First-principles data

C4H5ClN2O4 (P21/c); r2SCAN+rVV10; 2p orbital population per N atom (occupied states): 3.3; nitrogen 2p band centre (filled states only, valence band top at zero): -5.26 eV; 3p orbital population per Cl atom (occupied states): 1.4; chlorine 3p band centre (filled states only, valence band top at zero): -7.00 eV
VTl2RbBr8 (P2/m); HSE06; calculated minimum direct energy gap: 0.25 eV; calculated electronic band gap E_g with SOC included: 0.24 eV
Ni2Mg5La (Immm); r2SCAN; cell volume per atom: 20.7 Å3/atom
Pt5Ni5V2 (C2/m); r2SCAN; V spin moment magnitude (with SOC): 0.69 μB; total spin moment (SOC included): 0.92 μB per formula unit
Hg2AgBS4 (Pmn21); r2SCAN; hole effective mass along the b axis: 0.83 m0; hole effective mass along the c axis: 1.4 m0; m_h* along a: 1.5 m0
MoW (Cmmm); r2SCAN; real relative permittivity (n² − k²) at 633 nm: 6.0; optical dielectric constant (imaginary part, 633 nm): 30
Ni2Pt3Cu (P4/mmm); r2SCAN; net magnetization: 0.49 μB per atom
SnIrSr2N (P4/mmm); r2SCAN; spectral extent of optical hyperbolicity: 0.00 eV; average imaginary part of the interband relative permittivity (800–2500 nm): 38
Pu2Tl2Br7 (Cmmm); r2SCAN+U; calculated electronic band gap E_g with SOC included: 0.00 eV
SnIn3Au (C2/m); r2SCAN; mean atoms-in-molecules (AIM) charge on Au: -1.10 e; mean atoms-in-molecules (AIM) charge on In: 0.30 e; mean atoms-in-molecules (AIM) charge on Sn: 0.19 e
NpAc2O6 (Pnnm); r2SCAN+U; saturation magnetization: 0.064 T
Zn3As2O8 (C2/c); r2SCAN; compression modulus: 24 GPa
Ga4Ir2NiCa (R-3m), 193Ir Mössbauer spectrum; r2SCAN; Ir isomer shift relative to Ir metal: 0.25 mm/s
CuIrAsO6 (C2/c); r2SCAN+U; paramagnetic Curie–Weiss temperature: -47 K
Ag4NaF7 (P1); r2SCAN; mean atoms-in-molecules (AIM) charge on Na: 0.90 e; mean atoms-in-molecules (AIM) charge on Ag: 1.01 e; mean atoms-in-molecules (AIM) charge on F: -0.71 e
Pb2AgIBr4 (C2/m); r2SCAN+rVV10; ΔE(VB1–VB2): 0.02 eV
FeMoGe (F-43m); r2SCAN; formation enthalpy: -0.05 eV/atom
Rh4MgSr2P3 (P-4m2); r2SCAN; mean atoms-in-molecules (AIM) charge on Sr: 1.36 e; mean atoms-in-molecules (AIM) charge on Mg: 1.55 e; mean atoms-in-molecules (AIM) charge on Rh: -0.63 e; mean atoms-in-molecules (AIM) charge on P: -0.59 e
TaZr3Mg2N6 (C2/m); r2SCAN; fraction of daylight transmitted by a 10-nm-thick film: 72 %; spectral extent of optical hyperbolicity: 0.00 eV; average imaginary part of the interband relative permittivity (800–2500 nm): 7.7
AlNiPt2 (I4/mmm); r2SCAN; ħω_p (intraband, unscreened): 5.59 eV; energy of the lowest plasmon mode: 18.48 eV; quasi-static Q_LSPR (−ε_1/ε_2) at 633 nm: 0.04; solar-weighted absorptance of an optically thick sample: 39 %; fraction of daylight transmitted by a 10-nm-thick film: 19 %; average imaginary part of the interband relative permittivity (800–2500 nm): 27
Y2CaGe4O12 (Cmme); r2SCAN shifted to the HSE06 gap; index of refraction along a at a wavelength of 589 nm: 1.78; b-axis refractive index at 589 nm: 1.79; index of refraction for c-polarized light (589 nm): 1.80
Ca3Cu3As4O16 (C2); r2SCAN+U; ΔE_hull: 21 meV/atom; density: 4.09 g/cm³
B2 ZnGd; r2SCAN; ε_2^inter(3 eV): 10; ε_2^inter(5 eV): 4.8
Al2AmCmO6 (Imm2); r2SCAN; mean Bader atomic volume of aluminum: 3.1 Å³; mean Bader atomic volume of americium: 16.0 Å³; average Bader volume of Cm: 15.7 Å³; mean Bader atomic volume of oxygen: 11.3 Å³
Fe2PdP4O14 (P21/c); r2SCAN+U; shortest P–O distance: 1.49 angstrom; shortest Fe–O distance: 1.93 angstrom; shortest Pd–O distance: 2.01 angstrom
Mn2CoO6 (Cmce); r2SCAN+U+rVV10; mean Bader atomic volume of cobalt: 6.8 Å³; mean Bader atomic volume of manganese: 6.8 Å³; mean Bader atomic volume of oxygen: 12.3 Å³
KBr7 (Cmcm); r2SCAN+rVV10; cell volume per atom: 34.5 Å3/atom
CoCm2(SO4)2(TeO3)2 (P-1); r2SCAN+U; mean atoms-in-molecules (AIM) charge on Co: 1.45 e; Bader partial charge averaged over Cm sites: 2.27 e; mean atoms-in-molecules (AIM) charge on Te: 2.40 e; mean atoms-in-molecules (AIM) charge on S: 4.09 e; mean atoms-in-molecules (AIM) charge on O: -1.35 e
BiGaSr2As (P21/m); r2SCAN+rVV10; N(E_F): 0.40 per eV per atom
KP5 (Pmc21); HSE06; calculated minimum direct energy gap: 2.00 eV; calculated electronic band gap E_g with SOC included: 1.95 eV
Tc2LaC2 (Fddd); r2SCAN; mean atoms-in-molecules (AIM) charge on La: 1.44 e; mean atoms-in-molecules (AIM) charge on Tc: 0.54 e; mean atoms-in-molecules (AIM) charge on C: -1.25 e
AlAgBa2 (R3m); r2SCAN+rVV10; real relative permittivity (n² − k²) at 633 nm: -8.0; optical dielectric constant (imaginary part, 633 nm): 8.2